At the HISS level, FePd₄Au in Pmmm, #47 shows a V/N of 15.4 Å3/atom.
At the r²SCAN+D3(BJ)-ATM level, LaZrTaO₆ in P3̄1c, #163 (same cell size and shape as LaTiTaO₆) shows a static ε_r of 21.4.
According to r²SCAN, Mg₂CdZnTe₄ in P4̄2m, #111 has a V/N of 32.8 Å3/atom.
At the GGA-PBEsol level, Cs2Li2SeTe in P4mm shows a bulk modulus K of 19 GPa.
At the SevenNet-0 (machine-learned potential) level, ScIn₃Bi₂O₄ in Amm2, #38 shows a maximum phonon frequency at Γ (simulation cell) of 575.7 1/cm.
According to GGA-PBEsol, Au₂Hg₂Sc₂TeS₅ in P1, #1 has a Voigt–Reuss–Hill shear modulus of 9.90 GPa, an E_VRH of 26.49 GPa, a VRH Poisson's ratio of 0.339, a polycrystalline longitudinal sound velocity of 2.473 km/s and a transverse elastic wave velocity in the polycrystal of 1.222 km/s.
At the HSE level, MnP-type nickel monosilicide shows a density of electronic states g(E) within roughly 0.2 eV on either side of the Fermi level of 0.185 states/eV per atom.
At the MS-B86bl level, Ti₂WC₂Si in P6̄m2, #187 shows a density of electronic states g(E) within roughly 0.4 eV on either side of the Fermi level of 0.395 states/eV per atom.